First-principles data

crystal & space group & system & functional & remark & average outward displacement of the defect's nearest neighbors [angstrom] & max. displacement of host atoms [angstrom] \\
\hline
rhombohedral Zr8C4N3O & R-3m & neutral zirconium-site vacancy (V(Zr)) (next to 3 C and 3 N), 32-atom cell & r2SCAN & - & 0.109 & 0.132 \\
Hf3SSeTe4 & P3m1 & neutral Te vacancy (site 3 of 4), 36-atom cell & r2SCAN+D3(BJ) & - & -0.001 & 0.041 \\
tetragonal Bi4AgRhLa2 & P-4m2 & neutral lanthanum-on-silver antisite (La(Ag)), 32-atom cell & r2SCAN & doubtful: the cell's symmetry or starting geometry may have kept it from a lower structure & 0.266 & 0.294 \\
triclinic Ga6InSb7 & P1 & neutral antimony-site vacancy (V(Sb)) (site 1 of 7), 28-atom cell & r2SCAN & - & -0.309 & 1.081 \\
tetragonal Cs2TeCl4Br2 & I4/mmm & neutral cesium-site vacancy (V(Cs)), 36-atom cell & r2SCAN & - & 0.051 & 0.087 \\
rhombohedral MgCa4Se5 & R-3m & neutral selenium-site vacancy (V(Se)) (site 3 of 3), 40-atom cell & HSE06 & - & -0.039 & 0.045 \\
TaNi14Zn & P4/mmm & neutral Ta-on-Ni antisite (site 2 of 5), 32-atom cell & PBEsol & - & 0.040 & 0.044 \\
tetragonal AlPt5Hf & P4/mmm & neutral hafnium-on-aluminum antisite (Hf(Al)), 28-atom cell & r2SCAN & - & 0.078 & 0.078 \\